First-principles data

detailed balance with unit sticking on optB88-vdW//rev-vdW-DF2 predicts that HCN_ads on iridium (100) (remark: the same calculation in rev-vdW-DF2 missed its lab check on binding energies) has a log10 of the desorption rate constant in s⁻¹ (200 °C) of -5.0, a log10 of the desorption rate constant in s⁻¹ (300 °C) of -1.2 and a log10 of the desorption rate constant in s⁻¹ (400 °C) of 1.6.

detailed balance with unit sticking on r²SCAN+rVV10//rev-vdW-DF2 gives Ni(PF3)4 on the Al/Ni-terminated (110) surface of NiAl (remark: the same calculation in rev-vdW-DF2 missed its lab check on binding energies) a log10 of the desorption rate constant in s⁻¹ (200 °C) of 12.1, a log10 of the desorption rate constant in s⁻¹ (300 °C) of 12.9 and a log10 of the desorption rate constant in s⁻¹ (400 °C) of 13.4.

detailed balance with unit sticking on optB88-vdW//rev-vdW-DF2 gives AlH(N(CH3)2)2 adsorbed on Al-terminated D023-ZrAl3(110) (remark: the same calculation in rev-vdW-DF2 missed its lab check on binding energies) a log10 of the desorption rate constant in s⁻¹ (200 °C) of -11.6, a log10 of the desorption rate constant in s⁻¹ (300 °C) of -6.2 and a log10 of the desorption rate constant in s⁻¹ (400 °C) of -2.4.

detailed balance with unit sticking on r²SCAN+rVV10//rev-vdW-DF2 predicts that CH3C(O)CHCCH2 adsorbed on Al/Ru-terminated RuAl(110) (remark: the same calculation in rev-vdW-DF2 missed its lab check on binding energies; the slab's lower magnetic state isn't used) has a log10 of the desorption rate constant in s⁻¹ (200 °C) of -19.1, a log10 of the desorption rate constant in s⁻¹ (300 °C) of -12.4 and a log10 of the desorption rate constant in s⁻¹ (400 °C) of -7.7.

detailed balance with unit sticking on rev-vdW-DF2 gives Al(N(CH3)2)2(dmap) adsorbed on Al/Cu-terminated η2-CuAl(001) (axes b < c < a) (dmap: 1-dimethylamino-2-propoxide) (remark: this method missed its lab check on binding energies) a log10 of the desorption rate constant in s⁻¹ (200 °C) of -12.4, a log10 of the desorption rate constant in s⁻¹ (300 °C) of -6.4 and a log10 of the desorption rate constant in s⁻¹ (400 °C) of -2.2.

detailed balance with unit sticking on r²SCAN+rVV10//rev-vdW-DF2 predicts that Al(iPr-amd)I2 adsorbate on the Al-terminated (10-11) surface of Ni2Al3 (iPr-amd: N,N'-diisopropylacetamidinate) (remark: the same calculation in rev-vdW-DF2 missed its lab check on binding energies; some starts fell apart, so it may be short-lived) has a log10 of the desorption rate constant in s⁻¹ (200 °C) of -2.0, a log10 of the desorption rate constant in s⁻¹ (300 °C) of 1.9 and a log10 of the desorption rate constant in s⁻¹ (400 °C) of 4.7.

detailed balance with unit sticking on optB88-vdW//rev-vdW-DF2 gives Pt(CH3)2(cod) adsorbed on Pt(111) (cod: 1,5-cyclooctadiene) (remark: the same calculation in rev-vdW-DF2 missed its lab check on binding energies) a log10 of the desorption rate constant in s⁻¹ (200 °C) of -4.1, a log10 of the desorption rate constant in s⁻¹ (300 °C) of -0.2 and a log10 of the desorption rate constant in s⁻¹ (400 °C) of 2.6.